DFT results

* 4H-SiC, point defect Zn(Si), 4H polytype, charge 0, spin 1, on the hexagonal site of Si, about Cs symmetry, nucleus: C with 4 Si at 1.89 to 1.90 Å, 2.95 Å from the atom with the most spin: HSE06 hybrid DFT principal ¹³C hyperfine value (smallest in size) 3.38 MHz, principal ¹³C hyperfine value (middle in size) 3.44 MHz, principal ¹³C hyperfine value (largest in size) 11.8 MHz, core-polarization part of the isotropic ¹³C hyperfine coupling -2.94 MHz